Calculations on hydrogen at an interstitial site in monoclinic hafnium oxide [P2_1/c] (charge 0, spin 1/2, about C1 symmetry, nucleus: O with 4 Hf at 2.14 to 2.26 Å, 2.47 Å from the atom with the most spin) with HSE06 (remark: this charge is never the stable one; the sign means little, as η is near 1) yield a ¹⁷O C_Q of 0.67 MHz and an EFG asymmetry (V_xx − V_yy)/V_zz of 0.93. With rev-vdW-DF2, we obtain for the elementary step CF2CCHC(CF2)OH* + * → CF2CCHC(CF2)O* + H* on θ-CuAl2(001) with Al termination a d_TS(O-H), breaking bond of 1.26 Å, a magnitude of the imaginary vibrational wavenumber at the saddle point, slab kept rigid of 1098 cm^-1, a total net Bader charge of the adsorbed species in the TS geometry of -3.48 e and an E_ZPE(TS) − E_ZPE(IS) of -0.18 eV.